Calculated properties

YOF, Sn migration by the vacancy mechanism, rhombohedral, on Y's site, paired with a vacancy of Y, charge -2 / RPA+ on r2SCAN's orbitals (remark: this method missed its lab check) / migration barrier (within the (0 0 1) plane): 3.34 eV
Ag2CdSnSeS3 (Cm), Al on Sn's site, in the growth that favours it most / r2SCAN+rVV10 with HSE06 band edges / formation energy with Fermi level in mid gap: 0.55 eV
Sn$_2$O$_3$ (ditin trioxide) (R-3), (0001) slab, outermost layer Sn, subsurface 3 O / r2SCAN+rVV10 / surface energy: 0.13 J/m²
mitrofanovite Pt$_3$Te$_4$, dilute Si impurity / r2SCAN+rVV10 (remark: it replaces Te) / heat of solution at saturation: 1.46 eV / change of volume: -1.4 Å³ per solute atom
Sr$_3$Ge$_2$B$_6$O$_{16}$(010) (P-1), outermost layer Sr, subsurface O / r2SCAN meta-GGA / outer atoms move out from slab middle (Sr): -0.39 Å
Tl$_2$Te$_2$O$_5$ (P2$_1$/c), point defect Va$_{\mathrm{Tl}}^{×}$, Wyckoff 4e, x = 0.27, y = 0.55, z = 0.01, thallium-rich growth conditions / r2SCAN+rVV10 / formation energy: 2.39 eV
Sr$_2$ZnMoO$_6$ (I4/m), point defect La$_{\mathrm{Sr}}$ / r2SCAN with HSE06 band edges (remark: further charges may be stable) / unpaired electrons (charge +1): 0.00 / unpaired electrons (charge 0): 1
Ag$_2$ZnGeSe$_4$ (I-4), point defect Ge$_{\mathrm{Zn}}$ / HSE06 hybrid DFT (remark: further charges may be stable) / transition level above valence band (+2/+1): 0.73 eV / transition level below conduction band (+2/+1): 0.53 eV / transition level above valence band (+1/0): 0.76 eV / transition level below conduction band (+1/0): 0.50 eV